Compound; Symmetry; Case; Theory; Remark; Result; observed
orthorhombic Al2As3Ga2Sb; Pmm2; -; rSCAN; doubtful: it includes the strain energy of another functional's geometry; ΔHf -0.5 eV/atom; -
orthorhombic CrO4Ti; Cmmm; (010) surface, 13.0 Å thin film; revPBE+U; doubtful: it includes the strain energy of another functional's geometry; surface energy σ 0.4 J/m^2; -
Br3Cl3CrTi; -; 2D sheet; DFT (PBEsol); doubtful; ionization potential 5.1 eV; -
trigonal Ga3N4Y; P3m1; Ge substituting for N (Ge_N) (site 1 of 4), x_Ge = 6.25%; DFT (PBEsol); -; "unit-cell parameter a 3.312 angstrom; cell length c 11.19 angstrom; average nearest-neighbor distance at the 4-coordinate dopant site 2.487 angstrom; ΔV/V (per-atom volumes) 3.327 %"; -
trigonal GaInP2; P3m1; (11-20) surface, 4.0 Å thin film; HSE06@PBE; -; calculated electronic band gap 2.6 eV; bulk GaInP2 (phase not stated): band gap 1.8 eV
trigonal Co9Ta2Ti; P3m1; Ru substituting for Co (Ru_Co) (site 1 of 5), x_Ru = 3.7%; DFT (PBEsol); -; "density of electronic states g(E) within roughly 0.4 eV on either side of the Fermi level 1.371 states/eV per atom; electron spin polarization in an energy window around EF -16.34 %; total spin moment ms of the cell 9.243 Bohr magnetons; largest single-site spin moment (m_max) 1.262 Bohr magnetons"; -
CaH2O2; -; neutral missing O atom (v_O) in a sheet, 35-atom host supercell; DFT (PBE); doubtful; electron affinity 1.4 eV; -
HfS4Zr; -; 2D sheet; TPSS; -; electron affinity 5.3 eV; -